[PBEsol] In3Ga2P2Sb3 (space group R3m), on the lattice of In3Al2P2Sb3: softest optical mode frequency at q = 0 (negative if unstable) = 25.71 cm^-1
[PBEsol] BaIn₂Ga₂ (space group No. 139), at 4 gigapascals: softest optical mode frequency at q = 0 (negative if unstable) = 50.86 cm^-1